Q: What does DFT-PBEsol give for ordered Hf0.5Zr0.5Sn0.5Ge0.5O4 (Pm)?
A: The bulk elastic modulus is 214 GPa.

Q: What does DFT-r2SCAN give for ordered Mg0.5Zn0.5O (P-4m2)?
A: The bulk elastic modulus is 137 GPa.

Task: estimate the EAM (force field) result for Co2Ag2Al3 (Cm) (remark: doubtful: it relaxed to a cell whose proportions differ from the given one's by over 8%).
Answer: bulk elastic modulus 127 GPa

Task: estimate the PET-OMat-S (machine-learned potential) result for MoWP2O10 (P4mm).
Answer: bulk elastic modulus 124 GPa

Task: estimate the DFT-PBE result for fcc Au.
Answer: bulk elastic modulus 145 GPa
As measured, it has a bulk modulus of 167 GPa (fcc, commercial purity).

Q: What does EAM (force field) give for Fe2Pt3PdNi2 (Cmmm)?
A: The bulk elastic modulus is 205 GPa.

Task: estimate the PET-OMat-S (machine-learned potential) result for ordered In0.625Al0.125Ga0.25Te (C2).
Answer: bulk elastic modulus 19 GPa

Q: What does DFT-PBE give for Pd (Fm-3m)?
A: The bulk elastic modulus is 170 GPa.
As measured, it has a bulk modulus of 193.1 GPa (fcc, 298 K, derived from single-crystal elastic constants).

Q: What does DFT-PBE give for ordered Ta0.25Nb0.75 (Fm-3m)?
A: The bulk elastic modulus is 177 GPa.

Task: estimate the SevenNet-l3i5 (machine-learned potential) result for WMoRu6 (P-6m2).
Answer: bulk elastic modulus 306 GPa

Q: What does GFN1-xTB (tight binding) give for Al3GaAs4 (P-43m)?
A: The bulk elastic modulus is 65 GPa.

Task: estimate the MEAM (force field) result for Mn2Fe2Co (Cm).
Answer: bulk elastic modulus 167 GPa

Task: estimate the DFT-PBE result for ordered InAl0.5Ga0.5O3 (Cm).
Answer: bulk elastic modulus 136 GPa

Task: estimate the PET-OMat-S (machine-learned potential) result for Ca2PtZn (Amm2).
Answer: bulk elastic modulus 44 GPa

Task: estimate the GFN1-xTB (tight binding) result for SnGeSi10 (Pm).
Answer: bulk elastic modulus 82 GPa

Q: What does PET-OMat-S (machine-learned potential) give for Fe3NiSb3As5 (Pm)?
A: The bulk elastic modulus is 99 GPa.

Task: estimate the DFT (LDA) result for ordered Si0.5Ge0.5C (P-4m2).
Answer: bulk elastic modulus 217 GPa

Q: What does MACE-MPA-0 (machine-learned potential) give for ZnSnCTe (R3m)?
A: The bulk elastic modulus is 57 GPa.

Task: estimate the DFT (LDA) result for ordered GaSb0.75As0.25 (P-43m).
Answer: bulk elastic modulus 59 GPa

Task: estimate the PET-OMat-S (machine-learned potential) result for ordered Al0.75Ga0.25Sb (P-43m).
Answer: bulk elastic modulus 49 GPa

Task: estimate the DFT-PBEsol result for ScBiAl2O6 (R3).
Answer: bulk elastic modulus 169 GPa

Q: What does PET-OMat-S (machine-learned potential) give for Zn3SSeTe (P3m1)?
A: The bulk elastic modulus is 53 GPa.

Task: estimate the MACE-MPA-0 (machine-learned potential) result for ordered YIn0.5Al0.5O3 (R3).
Answer: bulk elastic modulus 158 GPa

Task: estimate the DFT-r2SCAN result for ordered LiZnSb0.5P0.5 (P-4m2).
Answer: bulk elastic modulus 55 GPa